Computed values

We ran r2SCAN on MgSiO₃ (#148) (spin polarisation off) and found that its density is 2.38 g cm⁻³ and its cohesive energy (E_coh) is 5.91 eV atom⁻¹. When MgSiO3 (enstatite (orthorhombic), Pbca) is measured, the density is 3.18 g/cm³ (293 K).